First-principles data

| compound | space group | case | functional | remark | result |
|---|---|---|---|---|---|
| scandium vanadium aluminum oxide (Sc$_{2}$VAlO$_{6}$) | R3 | Ge substituting for Al ($\mathrm{Ge_{Al}}$), site fraction 1/4 | HSE06 | - | energy of substitution 4.69 eV |
| BaNb7O9 | P4/mmm | Cd substituting for Nb (site 1 of 3), 1 in 14 | r2SCAN+SOC | doubtful | DOS near E$_{F}$ (about ±0.4 eV) 0.227 states/eV per atom |
| Sr-Ni-Cu-Ga compound SrNiCu$_{2}$Ga$_{4}$ | R$\bar{3}$m | - | r²SCAN | - | volume per atom 17.1 Å3/atom |
| potassium barium antimonide (KBaSb) | F$\bar{4}$3m | (110) facet, film thickness 14.4 Å | HSE06 | - | computed lowest direct bandgap 1.408 eV |
| strontium calcium telluride (SrCa$_{2}$Te$_{3}$) | Immm | (010) facet, film thickness 9.6 Å | HSE06 | - | EA 2.42 eV |
| zinc vanadium oxide (Zn$_{2}$VO$_{4}$) | Imma | Ga substituting for Zn ($\mathrm{Ga_{Zn}}$) (6-fold site), site fraction 1/8 | r2SCAN+D3(BJ) | - | total spin moment m$_{s}$ of the cell 5 Bohr magnetons; largest on-site spin moment 1.062 Bohr magnetons |
| zirconium bismuth oxide (Zr$_{2}$BiO$_{2}$) | I4/mmm | neutral Zr antisite on the Bi site ($\mathrm{Zr_{Bi}}$), 25-atom cell, chemical potentials of the pure elements | TM | doubtful: it includes the strain energy of another functional's geometry | energy of formation 3.20 eV |
| Mo-Al compound MoAl | Fd$\bar{3}$m | (110) facet, film thickness 6.5 Å | r²SCAN | - | γ$_{surf}$ 2.25 J m⁻² |
| V-Co-Ga compound VCo$_{2}$Ga$_{3}$ | P4/mmm | (110) facet, film thickness 3.9 Å | PBEsol | - | electron work function 4.57 eV |
| Nb-Mo-Ru compound Nb$_{6}$MoRu | I4/mmm | (100) facet, film thickness 11.3 Å | r²SCAN | - | γ$_{surf}$ 2.56 J m⁻² |
| BaTeSe2 | C2/c | (001) surface, 7.2 Å film | r²SCAN | - | EA 3.80 eV |
| strontium magnesium silicide (Sr$_{2}$Mg$_{5}$Si$_{3}$) | P4mm | neutral interstitial H atom ($\mathrm{H_{i}}$), calculated in a cell of 30 atoms | PBEsol | - | DOS near E$_{F}$ (about ±0.4 eV) 0.294 states/eV per atom |